Ti3Hf2C2N3 (space group R3m), (0001) in-plane biaxial strain of +2.4% by PET-OMat-S (machine-learned potential) → elastic strain energy 19.35 meV/atom, ⟨σ∥⟩ (tension positive) 11.59 GPa
CsCrP2Se7 (space group C2), uniaxial strain ∥ [100]: +1% by LDA → theoretical band gap Eg 0.45 eV
Ag3SI (silver sulfoiodide) (space group R3) by HSE06@PBE → theoretical lowest direct bandgap 1.868 eV; vs expt.: Ag3SI (α, Im-3m): optical gap 1.47 eV (298 K, quenched, photoacoustic spectroscopy)
InBP2 (space group P-4m2) by MACE-MPA-0 (machine-learned potential) → elastic constant C44 20.14 GPa, isotropic Poisson ratio (VRH) 0.371, hardness (Vickers, empirical estimate) 3.430 GPa, speed of sound (longitudinal, polycrystalline) 5.056 km/s, aggregate shear-wave velocity VS 2.291 km/s, Debye characteristic temperature from elastic data 293.5 K
tantalum molybdenum selenide (TaMoSe4) (space group P-6m2) by LDA (VWN) → DOS near EF (about ±0.2 eV) 0.433 states/eV per atom
scandium gallium oxide (ScGaO3) (space group R32), (0001) in-plane biaxial strain of -1.2% by B3LYP+D3(BJ) → theoretical band gap Eg 5.89 eV
tantalum tungsten nitride (TaWN2) (space group P3m1), (0001) in-plane biaxial strain of +4.5% by LDA → DOS near EF (about ±0.2 eV) 0.606 states/eV per atom, mean Fermi velocity ⟨vF⟩ 3.399 10⁵ m/s
titanium iridium nickel silicide (TiIr2NiSi4) (space group Pm), under +3.38% shear between [100] and [010] by revTPSS → DOS near EF (about ±0.2 eV) 0.555 states/eV per atom
GaBP2 (space group P-4m2), on the lattice of AlBP2 by GGA-PBE → theoretical lowest direct bandgap 0.793 eV
GeS, sheet, on the lattice of GeSe by GGA-PBE → conduction band minimum below the vacuum level 3.53 eV
SmFeAl intermetallic (space group Amm2) by GGA-PBE → mean atomic volume 18.9 Å3/atom
AlB3N4 (space group Imm2) by GFN1-xTB (tight binding) (remark: doubtful: it relaxed to a cell whose proportions differ from the given one's by over 8%) → mean atomic volume 11.6 Å3/atom